Calculated properties

At the DFT (PBE) level, Al2PCl in Pmn21, No. 31 shows a formation energy from the elements of -0.6 eV atom⁻¹.